{"compound": "2H-AlN", "system": "vacancy-mediated In diffusion on the Al sublattice, path: the lowest for long-range travel within one plane, charge -3", "method": "r2SCAN", "remark": "a rival form or path lies close; not checked against measurements", "migration barrier at a hydrostatic volume change of -1.5% [eV]": 2.361, "migration barrier at a hydrostatic volume change of +1.5% [eV]": 2.421, "migration barrier at -2% biaxial strain in the (001) plane [eV]": 2.134, "migration barrier at +2% biaxial strain in the (001) plane [eV]": 2.647, "migration barrier at -1% strain under uniaxial stress along [100] in the most favourable orientation [eV]": 2.233, "migration barrier at +1% strain under uniaxial stress along [100] in the most favourable orientation [eV]": 2.375}
{"compound": "β-Ga2O3", "space_group": "C2/m", "system": "K migration by the interstitial mechanism, path: the lowest for long-range travel along one line, charge +1", "method": "r2SCAN", "remark": "a rival form or path lies close; not checked against measurements", "migration barrier at a hydrostatic volume change of -1.5% [eV]": 0.374, "migration barrier at a hydrostatic volume change of +1.5% [eV]": 0.379, "migration barrier at -2% biaxial strain in the (001) plane [eV]": 0.945, "migration barrier at +2% biaxial strain in the (001) plane [eV]": 0.032, "migration barrier at -1% strain under uniaxial stress along [100] [eV]": 0.461, "migration barrier at +1% strain under uniaxial stress along [100] [eV]": 0.282}
{"compound": "4H-SiC", "system": "Hf interstitial migration, path: the lowest for long-range travel within one plane, charge +4", "method": "r2SCAN", "remark": "a rival form or path lies close; not checked against measurements", "migration barrier at a hydrostatic volume change of -1.5% [eV]": 2.416, "migration barrier at a hydrostatic volume change of +1.5% [eV]": 2.344, "migration barrier at -2% biaxial strain in the (001) plane [eV]": 1.657, "migration barrier at +2% biaxial strain in the (001) plane [eV]": 2.996, "migration barrier at -1% strain under uniaxial stress along [100] in the most favourable orientation [eV]": 2.210, "migration barrier at +1% strain under uniaxial stress along [100] in the most favourable orientation [eV]": 2.485}
{"compound": "monoclinic HfO2", "space_group": "P2_1/c, no. 14", "system": "Ar interstitial migration, path: the lowest for long-range travel within one plane, charge 0", "method": "r2SCAN", "remark": "a rival form or path lies close; not checked against measurements", "migration barrier at a hydrostatic volume change of -1.5% [eV]": 2.702, "migration barrier at a hydrostatic volume change of +1.5% [eV]": 2.350, "migration barrier at -2% biaxial strain in the (001) plane [eV]": 2.911, "migration barrier at +2% biaxial strain in the (001) plane [eV]": 2.003, "migration barrier at -1% strain under uniaxial stress along [100] [eV]": 2.614, "migration barrier at +1% strain under uniaxial stress along [100] [eV]": 2.447}